Simulation summary

crystal	space group	method	result
NpInNa₂Se₄	P2/m, monoclinic	r2SCAN+rVV10	occupation n_5s per In atom 1.0; occupied In 5s band center relative to the Fermi level -6.55 eV; occupation n_5p per In atom 1.5; occupation n_6d per Np atom 2.0; occupation n_5f per Np atom 4.2; occupied Np 5f band center relative to the Fermi level -0.87 eV
VNi₂Te₂Se	P2₁/m, monoclinic	r2SCAN+rVV10	elastic stiffness C11 33.9 GPa; elastic stiffness C12 22.2 GPa; elastic stiffness C13 18.5 GPa; elastic stiffness C22 80.5 GPa; elastic stiffness C23 29.0 GPa; elastic stiffness C33 81.9 GPa